First-principles data

According to LDA, Al1 As2 Ga4 In1 Sb4 [C2] (remark: doubtful: it includes the strain energy of another functional's geometry) has an energy of mixing from Ga2AlAsSb2 and Ga2InAsSb2 in the Imm2 structure of -0.623 meV/atom.